Simulation summary

Task: estimate the r²SCAN result for a Ga atom (bonded to 5 O; 3.02 Å from the defect) at an O vacancy holding two H (charge 0; as two H on metals; the missing O was bonded to 3 Ga; nearest metals Ga at 1.6 Å, Ga at 2.0 Å, Ga at 2.1 Å, Ga at 3.0 Å and Ga at 3.6 Å) in Ga2O3 with an amorphous structure (remark: not checked against measurements; a learned potential made the glass; with the core hole its sign may differ).
Answer: Ga 1s binding energy shift in the initial-state approximation, relative to the Ga mean in the pristine film -0.25 eV and ΔE_B(Ga 1s, initial state) with respect to the same site in the defect-free cell -0.10 eV

Task: estimate the r²SCAN result for a Ga atom (bonded to 4 O; 2.43 Å from the defect) at interstitial H (charge -1; as a hydroxyl; nearest metals Ga at 2.4 Å, Ga at 2.5 Å, Ga at 2.8 Å, Ga at 3.0 Å and Ga at 3.2 Å) in amorphous Ga-Zn oxide (Ga:Zn = 5:1) (remark: not checked against measurements; a learned potential made the glass; metals trap two of the electrons; includes a lasting rearrangement of the glass; without the cell's charged background, about 0.2 eV higher per unit of positive charge; with the core hole its sign may differ).
Answer: Ga 1s binding energy shift in the initial-state approximation, relative to the Ga mean in the pristine film -0.12 eV and ΔE_B(Ga 1s, initial state) with respect to the same site in the defect-free cell -0.64 eV